Within r2SCAN+rVV10, an m-HfO2 (100) slab in vacuum (P21/c, 6 cation layers) (added O coverage of 2 per 27 Å² on each face, bound as peroxide) (remark: the same calculation in HSE06 missed its lab check; the k-mesh can miss a band edge) is found to have an ionization energy from the bulk VBM averaged over both surfaces of 9.35 eV.

a free-standing (-101) film of 8 cation layers cut from monoclinic (P21/c) Hf0.5Zr0.5O2 (Hf and Zr in alternate planes, with 4 H2O taken up on each face per 35 Å² cell) was studied in r2SCAN+rVV10 (remark: not checked against measurements; some molecules are loosely bound and turn easily; sensitive to the arrangement of H; the k-mesh can miss a band edge), where its IP (average of both sides) equals 6.96 eV, its electron affinity E_vac − EC (avg. of both sides) equals 2.61 eV and its calculated energy gap (counting any surface states) equals 4.35 eV.

a polar o-phase (Pca21) ZrO2 (110) film with 6 layers of metal ions and vacuum on both sides (polar along c, both faces bare) was studied in one-shot HSE06 on r2SCAN+rVV10 orbitals and geometries (remark: not checked against measurements; the k-mesh can miss a band edge), where its IP (average of both sides) equals 6.61 eV, its electron affinity E_vac − EC (avg. of both sides) equals 1.41 eV and its calculated energy gap (counting any surface states) equals 5.19 eV.

a free-standing (-201) film of 6 cation layers cut from θ (C2/m) Al2O3 (indexed on a 11.8 × 2.9 × 5.6 Å cell, bare) was studied in HSE06 on r2SCAN+rVV10 geometries (remark: not checked against measurements; the k-mesh can miss a band edge), where its IP (average of both sides) equals 8.78 eV, its electron affinity E_vac − EC (avg. of both sides) equals 2.59 eV and its calculated energy gap (counting any surface states) equals 6.19 eV.

Within HSE06 on r2SCAN+rVV10 geometries, a free-standing (100) film of 5 cation layers cut from brookite (Pbca) TiO2 (indexed on a 9.2 × 5.4 × 5.1 Å cell, bare) (remark: this method missed its lab check; the k-mesh can miss a band edge) is found to have a bulk-referenced IP of the surface with the higher vacuum energy of 8.97 eV and an ionisation energy from the bulk band edge (face with the lower vacuum level) of 8.80 eV.

a freestanding 6-cation-layer (001) slab cleaved from bulk C2/m β-Ga2O3 (Miller indices referred to a 12.2 × 3.0 × 5.8 Å cell, 2×1 surface cell, 5 H2O adsorbed per 37 Å² cell on each surface) was studied in r2SCAN+rVV10 (remark: not checked against measurements; some molecules are loosely bound and turn easily; sensitive to the arrangement of H; the k-mesh can miss a band edge), where its IP (average of both sides) equals 8.21 eV, its electron affinity E_vac − EC (avg. of both sides) equals 5.00 eV and its calculated energy gap (counting any surface states) equals 3.21 eV.

Within one-shot HSE06 on r2SCAN+rVV10 orbitals and geometries, a free-standing GeO2(001) thin film (rutile, P42/mnm, 7 cation layers) (no adsorbates) (remark: this method missed its lab check; the k-mesh can miss a band edge) is found to have an ionization energy from the bulk VBM averaged over both surfaces of 8.14 eV.